| Crystal | Space group | System | Functional | Remark | Result |
|---|---|---|---|---|---|
| AlH(CH₃CH(CH₃)O) adsorbate on the Al-terminated (110) surface of Al₃Ti | - | - | r2SCAN+rVV10//rev-vdW-DF2 | the same calculation in rev-vdW-DF2 missed its lab check | formation energy relative to Al(s), CH₄(g), H₂O(g) and H₂(g) 0.15 eV |
| amorphous WO₃ with 4.1 OH/nm² (model of the native oxide on W) | - | reaction SiMe3(NMe2) → SiC5H15N(H)* (in which the surface's O-H bond parts, with what it took from the surface in brackets; SiMe3(NMe2) = (dimethylamino)trimethylsilane), 1.46 nm² cell | r2SCAN+rVV10 | not checked against measurements; one patch of a glass that a learned potential made | ΔE, separated reactants → adsorbed products -1.69 eV |
| wurtzite AlN with 8.33% Lu on the cation sublattice | - | (0001) film at -1% biaxial strain, one quasi-random Al44Lu4N48 cell, single domain | PBEsol | not checked against measurements | elastic stiffness constant C11 356 GPa; elastic stiffness constant C12 149 GPa; elastic stiffness constant C13 118 GPa; elastic stiffness constant C33 328 GPa; elastic stiffness constant C44 98 GPa |
| amorphous Al₂O₃ with 7.2 OH/nm² | - | reaction O-H* + MoCl5 → O-MoCl4* + HCl at a full inhibitor layer of benzotriazole (bound by benzotriazole + OH* → C6H4N3* + H2O; 3.6 per nm²), less one molecule per cell,, 1.11 nm² cell, gas at 10 Pa | transition-state theory on optB88-vdW//r2SCAN+rVV10 | not checked against measurements; from a constrained structure, not a true saddle; one patch of a glass that a learned potential made; the slab has a lower form; the true top may be higher; with estimated vibrations | Arrhenius activation energy of the surface reaction starting from the adsorbed state at 400 °C 1.13 eV; lg(k/s⁻¹) for the reaction starting from the adsorbed state, 400 °C 4.1; log10 of the reaction probability at 400 °C -2.8 |
| In-Ga-Zn oxide (amorphous, 1:1:4 metal atomic ratio) | - | In atom (bonded to 5 O; 3.95 Å from the defect) at an O vacancy holding one H (charge +1; as H on metal; the missing O was bonded to 1 In and 3 Zn; nearest metals Zn at 1.9 Å, Zn at 1.9 Å, Zn at 1.9 Å, In at 2.4 Å and Zn at 3.4 Å) | HSE06 on r2SCAN geometries | such values missed their lab check, which had only other elements; a learned potential made the glass | nuclear quadrupole interaction constant C_Q(¹¹⁵In) 135 MHz |
| the gas-phase dissociative electron attachment e⁻ + RuBr2 → RuBr + Br⁻ | - | - | PBE0-D3(BJ)//ωB97X-D3(BJ) | not checked against measurements | Eth (thermochemical, 0 K) 0.12 eV |
| α-quartz GeO₂ | P3₁21 | Liᵢ defect | DD-RSH-CAM | a lower state may be missing; this method missed its lab check on levels | E_ZPL (hole capture, initial charge 0) 8.18 eV; Franck–Condon relaxation energy on hole trapping by the 0 charge state 2.33 eV; ⟨ħω⟩ (h⁺ capture, initial q = 0) 63 meV; S (Huang–Rhys, lower bound) for h⁺ capture at q = 0 36.9; classical NMP hole-capture barrier (initial charge state 0) 3.67 eV; vertical emission energy for radiative hole capture by the 0 state 5.85 eV |
| gaseous NbH3 | - | name: niobium trihydride | ωB97M-V//ωB97X-D3(BJ) | a structure keeps a stray imaginary mode | energy change of the cation on relaxation from the neutral geometry -0.36 eV; ΔE for anion relaxation from the neutral equilibrium structure -0.12 eV |
| Si-Si scission by HF₂⁻(aq) (Si model cluster: SiH₂(OH)-SiH₃) | - | 3 further explicit waters, etchant at 1 mol/L, associative path | ωB97M-V/SMD//B3LYP-D4 | this method missed its lab check | maximum Gibbs energy rise from the reactants or any minimum to a later transition state at 25 °C 60.1 kJ/mol; lg(k/s⁻¹) per bond from Eyring theory at 25 °C and c(etchant) = 1 mol/L 2.3; log10 of the dilute-limit bimolecular TST rate constant per bond in M⁻¹ s⁻¹ at 25 °C 2.3 |
| alpha-quartz SiO₂ | - | Agᵢ defect, charge 0, spin 1/2, about C2 symmetry, nucleus: O with 2 Si at 1.61 Å, 3.38 Å from the atom with the most spin, mean of 2 alike | HSE06 | this charge is never the stable one | atomic p spin population ρp (PAW sphere) 0.003 electrons |
| gas-phase DEA channel TaF₃(NH₂) + e⁻ → TaF₃ + NH₂⁻ | - | - | PBE0-D3(BJ)//ωB97X-D3(BJ) | not checked against measurements | Eth (thermochemical, 0 K) 3.25 eV |
| metathesis reaction GeCl₄ + SiH₃N(CH₃)₂ → GeCl₃N(CH₃)₂ + SiH₃Cl in the gas phase | - | - | ωB97X-D3(BJ) | - | length of the reacting Ge–Cl bond in the first reactant 2.11 angstrom; Ge-Cl Mayer BO (reacting bond, reactant 1) 1.12; atomic charge of Ge in the first reactant from Hirshfeld population analysis 0.42 e; Si–N bond length (reacting bond, second reactant) 1.72 angstrom; Mayer bond order of the second reactant's reacting silicon–nitrogen bond 1.11; silicon partial charge in reactant 2 (Hirshfeld scheme) 0.34 e |